InGa2As2Sb (P3m1), (11-20) face, 4.3 Å slab by r²SCAN → mean distance to the nearest neighbour 2.479 Å, distance between the film's outermost nuclei 3.266 Å, shortest distance between two atoms 2.393 Å